DFT results

LDA gives GaZn$_2$V in P4/mmm a formation energy of -0.18 eV per atom.

MACE-MPA-0 (machine-learned potential) gives AgSrPO$_4$ in I-4 a formation energy of -2.28 eV per atom.

r²SCAN+D3(BJ) predicts that Zn$_2$CdSe$_3$ in P31m has a formation energy of -0.78 eV per atom.

HSE06 predicts that Ga$_3$CuAs$_2$Se$_2$ in P-4m2 has a formation energy of -0.54 eV per atom.

r²SCAN+rVV10 gives Al$_2$Ca$_3$S$_6$ in R3 a formation energy of -1.81 eV per atom.

rSCAN predicts that Sc$_4$Si$_3$Ge in Cm (remark: doubtful: it includes the strain energy of another functional's geometry) has a formation energy of -0.89 eV per atom.

vdW-DF-C09 gives Al$_4$CuIr$_2$Ru in P4mm (remark: doubtful: it includes the strain energy of another functional's geometry) a formation energy of -0.68 eV per atom.

LDA predicts that Sn$_3$NiCa in I4mm has a formation energy of -0.44 eV per atom.

PBEsol predicts that Fr2SbIBr4 in I4mm has a formation energy of -1.30 eV per atom.

r2SCAN predicts that Sn$_3$Si$_4$Ge$_2$C$_3$ in Cm has a formation energy of 0.41 eV per atom.

PBEsol gives Na$_2$KCsTe$_2$ in P4mm a formation energy of -0.99 eV per atom.

HSE06 gives HfSc$_2$PbO$_6$ in R3 (remark: doubtful: it includes the strain energy of another functional's geometry) a formation energy of -3.15 eV per atom.

PBEsol predicts that Cd$_3$Mg$_3$S$_4$Se$_2$ in P4mm has a formation energy of -0.94 eV per atom.

r2SCAN gives Pb$_3$Mg$_3$Se$_5$Te in P3m1 a formation energy of -0.91 eV per atom.

r2SCAN predicts that SnMgTe$_2$ in P3m1 has a formation energy of -0.61 eV per atom.

r²SCAN+D3(BJ) gives CaCs$_2$I$_2$Cl$_2$ in I4/mmm a formation energy of -2.23 eV per atom.

OFR2 predicts that Pb$_7$Ge$_4$Si in P3m1 (remark: doubtful: it includes the strain energy of another functional's geometry) has a formation energy of 0.32 eV per atom.

r2SCAN predicts that NiCuW$_2$ in P4/mmm has a formation energy of 0.28 eV per atom.

r²SCAN+rVV10+SOC gives In$_4$AuCuSc$_6$ in I4/mmm a formation energy of -0.58 eV per atom.

MS-B86bl gives AuCuSb in F-43m a formation energy of -0.02 eV per atom.

PBEsol gives α-sodium metaaluminate a formation energy of -2.63 eV per atom. As measured, NaAlO2 (Pna21) has a formation enthalpy of -1135.1 kJ/mol (298 K).

AM05 predicts that Ga$_3$SiCN$_3$ in Pm (remark: doubtful: it includes the strain energy of another functional's geometry) has a formation energy of -0.62 eV per atom.

LDA gives CoNbSi in F-43m a formation energy of -0.72 eV per atom.

r2SCAN gives AlCuTi$_2$ in Amm2 a formation energy of -0.22 eV per atom.

HSE06 predicts that Ge$_3$Si in P3m1 (remark: doubtful: it includes the strain energy of another functional's geometry) has a formation energy of 0.03 eV per atom.

HSE06+D3(BJ) predicts that ZrPtS3Te in P3m1 has a formation energy of -1.12 eV per atom.

PBEsol predicts that NbLaS$_4$ in C2/c has a formation energy of -1.42 eV per atom.

r2SCAN gives Ag$_5$Ca in P6/mmm a formation energy of -0.15 eV per atom.

optB88-vdW predicts that GaMg$_2$Ag in R3m (remark: doubtful: it includes the strain energy of another functional's geometry) has a formation energy of -0.13 eV per atom.

PBEsol predicts that Zr$_4$Hf$_2$B$_3$C in C2 has a formation energy of -0.48 eV per atom.

mBEEF gives AgPt$_2$Zr in P4/mmm a formation energy of -0.79 eV per atom.

PBEsol+SOC gives Ir$_4$TiMg$_3$ in P4/mmm (remark: doubtful: it includes the strain energy of another functional's geometry) a formation energy of -0.49 eV per atom.